amorphous HfO2 with 6.7 OH groups/nm², surface O atom (bonded to 2 H and Hf; donating 2 H bonds to O; 1.5 Å below the adsorbate-free surface's top heavy atom) beside adsorbed atomic S, θ = 0.84 nm⁻²
functional: PBEsol ΔSCF on r2SCAN+rVV10 geometries
remark: its lab check passed, but had no case like this; one small patch, and a learned potential made the glass; a bond of the surface opens
binding energy Eb of the oxygen 1s level with respect to the vacuum level of the surface without adsorbates (calibrated to one measured line): 537.93 eV
O 1s relative binding energy (substrate line set to zero): 3.42 eV

amorphous SiO2 with 4.1 OH groups/nm², O atom (in C2H7O3Si; bonded to C and Si) of the adsorbed product of the step O-Si(OMe)3* + H2O → O-Si(OH)(OMe)2* + MeOH (earlier: Si(OMe)4 binds at O-H and loses OMe as MeOH), θ = 0.69 nm⁻²
functional: r2SCAN ΔSCF on r2SCAN+rVV10 geometries
remark: its lab check passed, but had no case like this; one small patch, and a learned potential made the glass; the surface is metastable, as it has a lower form; the product may have lower forms
binding energy Eb of the oxygen 1s level with respect to the vacuum level of the surface without adsorbates (calibrated to one measured line): 538.02 eV
O 1s relative binding energy (substrate line set to zero): -0.18 eV
initial-state component of the O 1s binding energy shift with respect to the substrate line: -0.66 eV
final-state (screening) contribution to the O 1s binding energy shift from the substrate line: 0.48 eV